When ScInN2 [Pmmn] (at 6 GPa) is calculated with PBEsol, the cell volume per atom is 11.6 A^3/atom. When tetragonal Cu$_5$Pt$_2$Zn [I4/mmm] is calculated with LDA, the N(E) within ~0.2 eV of E$_F$ is 0.233 states/eV per atom. We ran PBEsol on OsBiSb [Pmn21] (remark: without LO-TO splitting) and found that its ω$_{max}$(Γ) is 224 cm^-1. When rhombohedral CCa$_2$N$_2$O [R$\bar{3}$m] is calculated with PBEsol, the computed E$_{gap}$ is 3.48 eV. We ran SCAN+rVV10 on orthorhombic Cu$_2$S$_2$Se$_2$SiZn [Fmm2] (-1% biaxial strain in the (001) plane) and found that its computed minimum vertical band gap is 1.180 eV. We ran HSE06 on InGa2AlN2Sb2 [Pm] and found that its computed E$_{gap}$ is 0.00 eV. When orthorhombic Ni$_2$Si [Pmmn] is calculated with TM, the N(E) within ~0.2 eV of E$_F$ is 0.407 states/eV per atom. We ran WC on tetragonal Ag$_2$Rh$_3$Zn [P4/mmm] (on the lattice of Ag2Cu3Zn) and found that its total magnetic moment per atom is 0.00 μB/atom. When cubic BaFeO3 [Pm-3m] is calculated with PBEsol, the softest optical mode frequency at q = 0 (negative if unstable) is 170.7 cm^-1. When tetragonal Cd$_4$HgS$_5$ [I$\bar{4}$m2] is calculated with PET-OMat-S (machine-learned potential), the E$_{form}$ is -0.54 eV/atom. We ran r2SCAN on orthorhombic CGeTa$_3$ [Cmcm] and found that its E$_{form}$ is -0.59 eV/atom. We ran r2SCAN-L on SrPtSb-type AsBaPt and found that its cell volume per atom is 26.3 A^3/atom. When tetragonal Ga$_2$LaLuZr [I$\bar{4}$m2] (at 2 GPa) is calculated with AM05, the computed E$_{gap}$ is 0.00 eV. When tetragonal Ca$_3$S$_4$Sr [P4/mmm] (-1.5% uniaxial strain along [110]) is calculated with BEEF-vdW, the elastic strain energy is 2.082 meV atom⁻¹ and the longitudinal stress in uniaxial tension (+) or compression (−) is -1.749 GPa. When trigonal Ca$_3$S$_5$Se$_3$Zn$_5$ [P3m1] is calculated with PET-OMat-S+D3(BJ) (machine-learned potential), the E$_{form}$ is -1.14 eV/atom. We ran PBEsol on rhombohedral AgAuCl$_6$ [R$\bar{3}$] (-1% biaxial strain in the (0001) plane) and found that its cell volume per atom is 23.3 A^3/atom.